DFT results

1. bare TiN(100), Mo(CO)6 adsorbed on a full inhibitor layer of isopropanol (bound by iPrOH → C3H7O* + ½ H2; 5.0 per nm²), less one molecule per cell,, 1.78 nm² cell: optB88-vdW//r2SCAN+rVV10 (remark: not checked against measurements) molecular ΔE$_{ads}$ (negative for binding) -0.39 eV
2. bare Ru(0001), bis(hexafluoroacetylacetonato)copper adsorbed on a full inhibitor layer of (dimethylamino)trimethylsilane (bound by SiMe3(NMe2) → SiC5H14N* + ½ H2; 1.9 per nm²), 1.57 nm² cell: optB88-vdW//r2SCAN+rVV10 (remark: not checked against measurements; the adsorbed precursor is ionized, so this holds only at about one per cell) molecular ΔE$_{ads}$ (negative for binding) -1.63 eV
3. bare amorphous HfO2, methoxo(methyl)bis(methylcyclopentadienyl)hafnium adsorbed, 1.19 nm² cell: optB88-vdW//r2SCAN+rVV10 (remark: not checked against measurements; crowded by its periodic images; one patch of a glass that a learned potential made; the adsorbed molecule has a nearly broken bond) molecular ΔE$_{ads}$ (negative for binding) -2.79 eV
4. amorphous SiO$_{2}$ film surface with an areal OH density of 4.1/nm², bis(ethylcyclopentadienyl)ruthenium adsorbed on a full inhibitor layer of (dimethylamino)dimethyl(octyl)silane (bound by SiMe2(nOct)(NMe2) + H* → SiC10H23* + C2H7N; 2.8 per nm²), less one molecule per cell,, cell footprint 1.45 nm²: rev-vdW-DF2//r2SCAN+rVV10 (remark: not checked against measurements; a better pose may have been missed; one patch of a glass that a learned potential made; the reference layer relaxed to a lower form; the slab has a lower form) molecular ΔE$_{ads}$ (negative for binding) -0.82 eV
5. Cu2O(100) with 5.6 bridging OH per nm² (a model of copper's native oxide), MoCl5 adsorbed on a full inhibitor layer of acetylacetone (enol) (bound by Hacac + OH* → C5H7O2* + H2O; 2.8 per nm²), 1.43 nm² cell: optB88-vdW//r2SCAN+rVV10 (remark: not checked against measurements; the adsorbed precursor is ionized, so this holds only at about one per cell) molecular ΔE$_{ads}$ (negative for binding) -1.62 eV
6. clean (001) surface of C54-type TiSi$_{2}$, tricarbonyl(trimethylenemethane)ruthenium adsorbed on a full inhibitor layer of bis(dimethylamino)dimethylsilane (bound by SiMe2(NMe2)2 → SiC4H12N* + C2H6N*; 1.3 per nm²), less one molecule per cell,, cell footprint 1.57 nm²: rev-vdW-DF2//r2SCAN+rVV10 (remark: not checked against measurements; includes a rearrangement of the surface; the adsorbed molecule has taken so much charge that it has all but reacted; the slab has a lower form) molecular ΔE$_{ads}$ (negative for binding) -2.85 eV
7. bare copper(111), bis(diethylamino)silane adsorbed on a full inhibitor layer of aniline (bound by aniline → C6H6N* + ½ H2; 5.4 per nm²), cell footprint 1.48 nm²: r2SCAN+rVV10 (remark: not checked against measurements) molecular ΔE$_{ads}$ (negative for binding) -0.53 eV
8. amorphous WO3 with 4.1 OH per nm² (a model of tungsten's native oxide), carrying the product of Ru(PhEt)(Et-chd) → Ru(PhEt)* + Et-chd, H2 adsorbed, cell footprint 1.46 nm²: rev-vdW-DF2//r2SCAN+rVV10 (remark: not checked against measurements; its electronic state is in doubt; one patch of a glass that a learned potential made; the precursor's own reaction is doubtful) molecular ΔE$_{ads}$ (negative for binding) -0.11 eV
9. bare cobalt(0001), Co(CO)3(NO) adsorbed, cell footprint 0.84 nm²: RPBE//r2SCAN+rVV10 (remark: not checked against measurements) molecular ΔE$_{ads}$ (negative for binding) -0.61 eV
10. bare NiAl(110), MoOCl4 adsorbed, 0.92 nm² cell: r2SCAN+rVV10 (remark: not checked against measurements) molecular ΔE$_{ads}$ (negative for binding) -3.22 eV
11. bare tungsten(110), (cyclopentadienyl)tris(dimethylamido)hafnium adsorbed on a full inhibitor layer of butyltrihydroxysilane (bound by Si(nBu)(OH)3 → SiC4H11O3* + ½ H2; 5.4 per nm²), less one molecule per cell,, cell footprint 1.48 nm²: optB88-vdW//r2SCAN+rVV10 (remark: not checked against measurements; the reference layer relaxed to a lower form) molecular ΔE$_{ads}$ (negative for binding) -0.98 eV
12. model of the native oxide film on cobalt, wurtzite CoO(0001) with bridging OH at a surface density of 5.7 nm⁻², (1-ethyl-1,4-cyclohexadiene)(ethylbenzene)ruthenium adsorbed, cell footprint 1.40 nm²: optB88-vdW//r2SCAN+rVV10 (remark: not checked against measurements; crowded by its periodic images; this method nearly closes the oxide's gap) molecular ΔE$_{ads}$ (negative for binding) -1.16 eV